Calculated properties

compound & functional & remark & S–T gap (E_singlet − E_triplet) [kJ/mol] \\
\hline
gaseous Pt(HCOO)F5 & ωB97M-V//ωB97X-D3(BJ) & the singlet is spin-contaminated, so the true gap may be twice this; strong spin-orbit coupling is left out & 0.7 \\